Within LDA, GeSb2S4 (R3m) (under uniaxial strain of -1% in the [0001] direction) is found to have a theoretical electronic band gap of 0.2 eV.
A two-dimensional (2D) nanosheet of GeI2 was studied in HSE06, where its theoretical electronic band gap equals 2.8 eV.
Within HSE06@PBE, BAl3As4 (Amm2) (under biaxial strain of -1.5% in the (100) plane) is found to have a theoretical electronic band gap of 1.2 eV.
SnSi5Ge6 (Cm) ([100] axis strained by +2.4%, remaining dimensions unchanged) was studied in GFN1-xTB (tight binding), where its theoretical electronic band gap equals 0.2 eV.
SnGeSi (Cm) was studied in r2SCAN, where its theoretical electronic band gap equals 0.4 eV.
Within vdW-DF-cx, CoFeC2 (Pmc21) (in the FeCoB2 lattice) is found to have a theoretical electronic band gap of 0.0 eV.
Within LDA, Cs2CrS2 (Ibam) is found to have a theoretical electronic band gap of 0.0 eV.
Hf8C3N3 (C2/m) was studied in optB88-vdW, where its theoretical electronic band gap equals 0.0 eV.
Within PBEsol, VTiO4 (I-4m2) (under biaxial strain of +2.25% in the (110) plane) is found to have a theoretical electronic band gap of 0.0 eV.
Ga2In2SiO8 (C2/m) was studied in PBE, where its theoretical electronic band gap equals 1.6 eV.
Fe2ReSi (Fm-3m) (in the MnFe2Si lattice) was studied in WC, where its theoretical electronic band gap equals 0.0 eV.
Within rSCAN, ordered Ga0.5Al0.5Sb0.75As0.25 (C2) is found to have a theoretical electronic band gap of 0.7 eV.